Within LDA, a CuInP2S6-type monolayer of AgBiP2Se6 at the transition state of uniform polarization reversal (the polar form is taken with its dipole pointing up, doped by two symmetric gates, carriers at 300 K, atoms held fixed) (remark: not checked against measurements) is found to have an electronic free energy relative to its polar form with 10×10¹³ holes per cm² of 1.9 meV per 10-atom cell, an electronic free energy relative to its polar form with 3×10¹³ holes per cm² of 50.55 meV per 10-atom cell, an electronic free energy relative to its polar form with 1×10¹³ holes per cm² of 63.69 meV per 10-atom cell, an electronic free energy relative to its polar form with no carriers of 70.14 meV per 10-atom cell, an electronic free energy relative to its polar form with 1×10¹³ electrons per cm² of 70.49 meV per 10-atom cell and an electronic free energy relative to its polar form with 3×10¹³ electrons per cm² of 69.41 meV per 10-atom cell.
a CuInP2S6-type monolayer of CuGaP2S6 at the transition state of uniform polarization reversal (the polar form is taken with its dipole pointing up, doped by two symmetric gates, carriers at 300 K, atoms held fixed) was studied in GGA-PBEsol (remark: not checked against measurements), where its electronic free energy relative to its polar form with 10×10¹³ holes per cm² equals 19.43 meV per 10-atom cell, its electronic free energy relative to its polar form with 3×10¹³ holes per cm² equals 131.48 meV per 10-atom cell, its electronic free energy relative to its polar form with 1×10¹³ holes per cm² equals 168.80 meV per 10-atom cell, its electronic free energy relative to its polar form with no carriers equals 188.41 meV per 10-atom cell, its electronic free energy relative to its polar form with 1×10¹³ electrons per cm² equals 186.13 meV per 10-atom cell and its electronic free energy relative to its polar form with 3×10¹³ electrons per cm² equals 179.38 meV per 10-atom cell.